Calculated properties

With PBEsol+DMFT, we obtain for LiNbIrIn (F$\bar{4}$3m, no. 216) a long-time d-shell moment in the paramagnet (maximum over sites) of 0.000 μ_B and a highest instantaneous on-site magnetic moment of the d electrons of 1.731 μ_B.
Calculations on C12H12F4CuN2 (P-1) with PBEsol+DMFT yield a long-time d-shell moment in the paramagnet (maximum over sites) of 0.919 μ_B and a highest instantaneous on-site magnetic moment of the d electrons of 0.972 μ_B.
With PBEsol+DMFT, we obtain for Mn$_7$S$_2$Te$_5$ (R3m, no. 160) a long-time d-shell moment in the paramagnet (maximum over sites) of 4.840 μ_B and a highest instantaneous on-site magnetic moment of the d electrons of 4.857 μ_B.
Calculations on MgMn$_2$O$_3$ (C2/m, no. 12) with PBEsol+DMFT yield a long-time d-shell moment in the paramagnet (maximum over sites) of 4.848 μ_B and a highest instantaneous on-site magnetic moment of the d electrons of 4.863 μ_B.
Calculations on LiNbO3-type ZnTiO$_3$ (+2.25% shear strain between [0001] and [1-100]) with PBEsol+DMFT yield a long-time d-shell moment in the paramagnet (maximum over sites) of 0.000 μ_B and a highest instantaneous on-site magnetic moment of the d electrons of 1.169 μ_B.
With PBEsol+DMFT, we obtain for CaSc$_2$TiP$_4$ (P2/m, no. 10) a long-time d-shell moment in the paramagnet (maximum over sites) of 0.055 μ_B, a highest instantaneous on-site magnetic moment of the d electrons of 1.520 μ_B and a quasiparticle mass enhancement of 1.055.
With PBEsol+DMFT, we obtain for Cu6SnO8 (Fm-3m) (at 1.5 GPa) a long-time d-shell moment in the paramagnet (maximum over sites) of 0.810 μ_B and a highest instantaneous on-site magnetic moment of the d electrons of 0.926 μ_B.
With PBEsol+DMFT, we obtain for MnNi$_3$Pt (I4mm, no. 107) (on the lattice of MnNi3Co) a long-time d-shell moment in the paramagnet (maximum over sites) of 3.003 μ_B and a highest instantaneous on-site magnetic moment of the d electrons of 3.288 μ_B.
With PBEsol+DMFT, we obtain for Ba$_4$NiAgO$_8$ (Cmmm, no. 65) (+2% uniaxial strain along [100]) a long-time d-shell moment in the paramagnet (maximum over sites) of 0.121 μ_B, a highest instantaneous on-site magnetic moment of the d electrons of 1.208 μ_B and a quasiparticle mass enhancement of 1.127.
Calculations on LaRuFeSi2 (I-4m2) with PBEsol+DMFT yield a long-time d-shell moment in the paramagnet (maximum over sites) of 0.356 μ_B, a highest instantaneous on-site magnetic moment of the d electrons of 1.758 μ_B and a quasiparticle mass enhancement of 1.292.
With PBEsol+DMFT, we obtain for Ru$_5$Ir$_2$Si$_2$Ge$_2$ (P3m1, no. 156) a long-time d-shell moment in the paramagnet (maximum over sites) of 0.639 μ_B, a highest instantaneous on-site magnetic moment of the d electrons of 1.659 μ_B and a quasiparticle mass enhancement of 1.328.
Calculations on VS2H (R3m) (+1% uniaxial strain along [1-100]) with PBEsol+DMFT yield a long-time d-shell moment in the paramagnet (maximum over sites) of 0.000 μ_B and a highest instantaneous on-site magnetic moment of the d electrons of 1.724 μ_B.
Calculations on Pt2Ti2MoWS12 (C2) (on the lattice of Pt2Sn2MoWS12) with PBEsol+DMFT yield a long-time d-shell moment in the paramagnet (maximum over sites) of 2.372 μ_B and a highest instantaneous on-site magnetic moment of the d electrons of 2.743 μ_B.
With PBEsol+DMFT, we obtain for K2CuAuCl6 (I4/mmm) (+0.5% biaxial strain in the (001) plane) a long-time d-shell moment in the paramagnet (maximum over sites) of 0.001 μ_B and a highest instantaneous on-site magnetic moment of the d electrons of 0.248 μ_B.
Calculations on NaMnBi (P4/nmm, no. 129) with PBEsol+DMFT yield a long-time d-shell moment in the paramagnet (maximum over sites) of 4.728 μ_B and a highest instantaneous on-site magnetic moment of the d electrons of 4.758 μ_B.
Calculations on FeIr$_4$Cd$_3$ (P4/mmm, no. 123) with PBEsol+DMFT yield a long-time d-shell moment in the paramagnet (maximum over sites) of 2.859 μ_B and a highest instantaneous on-site magnetic moment of the d electrons of 3.027 μ_B.
With PBEsol+DMFT, we obtain for Mn8Co10NiPd (I4/mmm) a long-time d-shell moment in the paramagnet (maximum over sites) of 3.101 μ_B and a highest instantaneous on-site magnetic moment of the d electrons of 3.367 μ_B.
Calculations on PdAu$_2$F$_5$ (C2/m, no. 12) with PBEsol+DMFT yield a long-time d-shell moment in the paramagnet (maximum over sites) of 1.726 μ_B and a highest instantaneous on-site magnetic moment of the d electrons of 1.802 μ_B.
With PBEsol+DMFT, we obtain for Ag2TiSe3 (Cmc21) a long-time d-shell moment in the paramagnet (maximum over sites) of 0.030 μ_B and a highest instantaneous on-site magnetic moment of the d electrons of 1.510 μ_B.
Calculations on CaFeOTe (P2$_1$/m, no. 11) (+1% biaxial strain in the (001) plane) with PBEsol+DMFT yield a long-time d-shell moment in the paramagnet (maximum over sites) of 3.771 μ_B and a highest instantaneous on-site magnetic moment of the d electrons of 3.805 μ_B.
With PBEsol+DMFT, we obtain for Mg2Fe2Ge2N (C2/m) (+0.5% biaxial strain in the (010) plane) a long-time d-shell moment in the paramagnet (maximum over sites) of 0.319 μ_B, a highest instantaneous on-site magnetic moment of the d electrons of 1.802 μ_B and a quasiparticle mass enhancement of 1.400.
Calculations on La$_2$Rh$_4$FeP$_3$ (P$\bar{4}$m2, no. 115) with PBEsol+DMFT yield a long-time d-shell moment in the paramagnet (maximum over sites) of 2.463 μ_B and a highest instantaneous on-site magnetic moment of the d electrons of 2.701 μ_B.
Calculations on KVS$_2$O$_8$ (C2/m, no. 12) with PBEsol+DMFT yield a long-time d-shell moment in the paramagnet (maximum over sites) of 1.972 μ_B and a highest instantaneous on-site magnetic moment of the d electrons of 2.151 μ_B.
Calculations on MnNi$_7$ (Fm$\bar{3}$m, no. 225) with PBEsol+DMFT yield a long-time d-shell moment in the paramagnet (maximum over sites) of 3.530 μ_B and a highest instantaneous on-site magnetic moment of the d electrons of 3.688 μ_B.
Calculations on VCu$_6$In (P4/mmm, no. 123) with PBEsol+DMFT (remark: not the ground state) yield a long-time d-shell moment in the paramagnet (maximum over sites) of 2.475 μ_B and a highest instantaneous on-site magnetic moment of the d electrons of 2.925 μ_B.
With PBEsol+DMFT, we obtain for HfNbS$_4$ (P$\bar{3}$m1, no. 164) (+0.8% uniaxial strain along [1-100]) a long-time d-shell moment in the paramagnet (maximum over sites) of 0.230 μ_B, a highest instantaneous on-site magnetic moment of the d electrons of 1.684 μ_B and a quasiparticle mass enhancement of 1.171.
Calculations on FeGaAl (P4$_2$/mmc, no. 131) with PBEsol+DMFT (remark: not the ground state) yield a long-time d-shell moment in the paramagnet (maximum over sites) of 0.727 μ_B, a highest instantaneous on-site magnetic moment of the d electrons of 1.802 μ_B and a quasiparticle mass enhancement of 2.098.
Calculations on Co$_3$Ni (P$\bar{6}$m2, no. 187) (+1% biaxial strain in the (0001) plane) with PBEsol+DMFT yield a long-time d-shell moment in the paramagnet (maximum over sites) of 0.797 μ_B, a highest instantaneous on-site magnetic moment of the d electrons of 1.621 μ_B and a quasiparticle mass enhancement of 2.160.
Calculations on HfTiV$_2$Si$_4$ (Pmmm, no. 47) with PBEsol+DMFT yield a long-time d-shell moment in the paramagnet (maximum over sites) of 0.351 μ_B, a highest instantaneous on-site magnetic moment of the d electrons of 1.866 μ_B and a quasiparticle mass enhancement of 1.257.
Calculations on Mn$_2$CoIn (F$\bar{4}$3m, no. 216) with PBEsol+DMFT yield a long-time d-shell moment in the paramagnet (maximum over sites) of 3.277 μ_B and a highest instantaneous on-site magnetic moment of the d electrons of 3.497 μ_B.
Calculations on beta-MoSi2 (P6422) with PBEsol+DMFT yield a long-time d-shell moment in the paramagnet (maximum over sites) of 0.000 μ_B and a highest instantaneous on-site magnetic moment of the d electrons of 1.676 μ_B.
With PBEsol+DMFT, we obtain for MoZr$_2$Se$_3$Te$_3$ (P3m1, no. 156) a long-time d-shell moment in the paramagnet (maximum over sites) of 0.371 μ_B, a highest instantaneous on-site magnetic moment of the d electrons of 1.926 μ_B and a quasiparticle mass enhancement of 1.188.